DFT results

At the AM05 level, MgTi2Pt2 in #71 shows a ΔHf of -0.62 eV atom⁻¹.
At the r2SCAN meta-GGA level, BaSrN2Cl in #2 shows a ΔHf of -1.40 eV atom⁻¹.